DFT results

[DFT (PBEsol)] Ga3BNAs3 (space group P1), neutral Ga-on-As antisite defect (Ga(As)) (next to 4 Ga), 32-site supercell: N(E) within ~0.4 eV of EF = 0.147 states/eV per atom
[HSE06 hybrid DFT] AgHg2BS4 (space group Pmn2_1), substitutional Se on the S site (Se(S)) (site 3 of 3), 1/16 substitution: calculated largest gap near EF = 1.577 eV, calculated ε(lowest unoccupied) − ε(highest occupied) = 1.577 eV
[HSE06 hybrid DFT] Cu2O(101) (space group P4_32_12), 10.5 Å slab (remark: doubtful: it includes the strain energy of another functional's geometry): γ_surf = 0.5 J/m2
[MS1] SrAu2Sn2(010) (space group P2_1/m), 9.2 Å slab: N(E) within ~0.2 eV of EF = 0.488 states/eV per atom
[DFT (PBEsol)] NbRu2RhAl2 (space group P4mm): volume per atom = 14 Å³ per atom
[HSE06 hybrid DFT] CaMnFeSi2 (space group I-4m2), (100) surface, 5.8 Å film (remark: doubtful: it includes the strain energy of another functional's geometry): γ_surf = 1.3 J/m2
[HSE06 hybrid DFT] Nb4AgSnC2 (space group P-6m2): calculated electronic band gap = 0.0 eV
[HSE06+D3(BJ)] SbSe (space group C2/m), neutral Sb vacancy, 36-atom cell, Sb-rich (remark: doubtful: it includes the strain energy of another functional's geometry): energy of formation = 1.1 eV